Calculated properties

Formula  Case  Theory  Remark  Result
zinc blende CdS  vanadium on the Cd site, optimal growth conditions for doping, V at -1.59 eV and Cd at -0.55 eV on a chemical-potential scale where the pure elements are 0  r2SCAN with HSE06 band edges  not checked against measurements  charge-state +2 formation energy (EF at the VB maximum) -0.90 eV; charge-state +1 formation energy (EF at the VB maximum) -0.71 eV; charge-state 0 formation energy (EF at the VB maximum) 1.22 eV; defect formation energy with EF halfway between the VBM and CBM 0.35 eV
Pt(111) with no preadsorbed species  band of the Mo-O stretch of O bonded to Mo and Pt (one mode per cell) at the reacting site after the step MoO2Cl2 → MoO2Cl* + Cl*, computational cell 1.1 nm² in area  r2SCAN+rVV10  such values missed their lab check in r2SCAN+rVV10; the product may have lower forms  harmonic frequency 798 cm⁻¹